Calculated properties

* Sr₃NbN₃ (No. 63): PET-OMat-S (machine-learned potential) (remark: without LO-TO splitting) highest-frequency Γ mode without LO–TO splitting 727 cm-1